Calculations on Ti6InAl5 intermetallic (Immm) with r2SCAN yield an atomic volume of 16.6 Å³/atom. With r2SCAN, we obtain for V3Ru2Ga2 intermetallic (R-3m) a number of electrons in occupied 3d states per V atom of 3.9, an E_F-referenced center of mass of the occupied V 3d partial DOS of -2.08 eV, a number of electrons in occupied 4d states per Ru atom of 7.4, an E_F-referenced center of mass of the occupied Ru 4d partial DOS of -3.11 eV, a number of electrons in occupied 4s states per Ga atom of 1.1 and an E_F-referenced center of mass of the occupied Ga 4s partial DOS of -7.77 eV. Calculations on lithium actinium chloride (LiAcCl4) (I4_1/a) with r²SCAN+rVV10 yield a Bader partial charge averaged over Li sites of 0.91 e, a Bader partial charge averaged over Ac sites of 2.29 e and a Bader partial charge averaged over Cl sites of -0.80 e. With r2SCAN, we obtain for lanthanum ruthenium phosphide (La2RuP) (Amm2) an intensity reflection coefficient at 450 nm of 52 %, an intensity reflection coefficient at 550 nm of 54 %, an intensity reflection coefficient at 633 nm of 55 % and an intensity reflection coefficient at 650 nm of 55 %.